- CaAg6Ge2 (space group P4/mmm), on the lattice of CaAg6Sn2: r2SCAN-L calculated energy gap 0.00 eV
- InSiTe3 (space group P-31m): rev-vdW-DF2 calculated energy gap 0.21 eV
- rock-salt SnSe (space group Fm-3m), +2.25% biaxial strain in the (111) plane, other dimensions held: WC calculated energy gap 0.00 eV [experiment: unstrained SnSe (phase not stated): band gap 0.9 eV (indirect, bulk)]
- Sr3Al2O6 (space group I4/mmm): revPBE0 calculated energy gap 4.41 eV [experiment: Sr3Al2O6 (Pa-3): band gap 6.3 eV]
- Ba4Al6O12Te (space group I-43m): HSE06 calculated energy gap 3.74 eV
- SnSi5Ge6 (space group P3m1): sX-LDA calculated energy gap 0.00 eV
- CaCN2 (space group I-42d): HSE06@PBE calculated energy gap 4.80 eV
- MnFeCoNi5 (space group Amm2): HSEsol calculated energy gap 0.00 eV
- MgLu2HfO6 (space group R3): vdW-DF-cx calculated energy gap 4.61 eV
- CaCrBr6 (space group R-3): HSE12s (remark: doubtful: the run may have ended in a false, metastable or unconverged electronic or spin state) calculated energy gap 0.00 eV
- ordered Cd0.5Hg0.5S (space group Pna21): DD-r2SCANH+SOC calculated energy gap 1.52 eV
- ordered Hg0.6Zn0.4Se0.4Te0.6 (space group Imm2), on the lattice of Cd3Zn2Se2Te3: HSE06 calculated energy gap 0.36 eV
- Ru4Ag2CuNi5 (space group Cm), Cm order with 44% unlike pairs: HSE06 calculated energy gap 0.00 eV
- CH3Cl3Sn (space group Pnma), +2.4% shear strain between [001] and [010]: rVV10 calculated energy gap 3.25 eV
- ZrNi4Sb (space group F-43m), +2.4% biaxial strain in the (001) plane: r2SCAN calculated energy gap 0.00 eV
- BaScLiSSe2 (space group Cmcm): AM05 calculated energy gap 1.21 eV
- hexagonal strontium nickelate (space group P63/mmc), at 6 GPa: vdW-DF calculated energy gap 1.00 eV
- Cd2Hg3ZnS6 (space group P3m1): HSE06 calculated energy gap 1.15 eV
- RuPdSi4 (space group R-3m): HSE06 calculated energy gap 0.00 eV
- In6AlGaPtO8 (space group F-43m): LDA calculated energy gap 0.76 eV
- LaZnAlGaPb (space group P4mm): v2-sregTM calculated energy gap 0.00 eV
- La3FeAl2O9 (space group Cmmm), -1.6% uniaxial strain along [010]: PBEsol calculated energy gap 0.00 eV
- InAl2As2Sb (space group Cm): r2SCAN+SOC calculated energy gap 1.16 eV
- NiPdSn2 (space group P21/m): HSE12s calculated energy gap 0.00 eV